First-principles data

At the DD-PBE0+SOC level, Ba2 La1 O6 Ta1 (P2₁/c, #14) shows a calculated smallest direct gap of 5.779 eV.
At the DD-RSH-CAM level, BVO4 (I41/amd) shows a calculated smallest direct gap of 2.854 eV.
According to optB88-vdW, GaAl2B2P5 (R3m) (on the lattice of GaAl2B2As5) has a calculated smallest direct gap of 0.751 eV.
At the DD-r2SCANH level, Br6 Hf1 Rb2 (Fm-3m, #225) (on the lattice of Rb2HfCl6) shows a calculated smallest direct gap of 5.272 eV.
According to DD-PBE0, carbon dioxide (R-3m, #166) (at 1.5 GPa) has a calculated smallest direct gap of 12.74 eV.
According to hybrid DFT (HSE06), Cd2 Mg1 O3 (Immm, #71) has a calculated smallest direct gap of 2.412 eV.
At the hybrid DFT (HSE06) level, Ag1 N2 P1 (I-42d, #122) (at 4 GPa) shows a calculated smallest direct gap of 4.285 eV.
According to HSE06+D3(BJ), As1 I1 Se1 (P3m1, #156) has a calculated smallest direct gap of 1.714 eV and a hole mass (harmonic mean over directions) of 0.495 m_e.
At the BLYP level, gallium arsenate (I-4, #82) (on the lattice of GaVO4) shows a calculated smallest direct gap of 2.643 eV.
According to B3LYP, Ruddlesden-Popper Ba₂ZrO₄ (I4/mmm, #139) (at 3 GPa) has a calculated smallest direct gap of 5.189 eV.
At the DFT (r2SCAN) level, Be2Zn3Se4Te (Imm2) shows a calculated smallest direct gap of 1.957 eV.
At the DFT-LDA level, Cl6 Cs2 K1 Lu1 (Fm-3m, #225) shows a calculated smallest direct gap of 4.824 eV.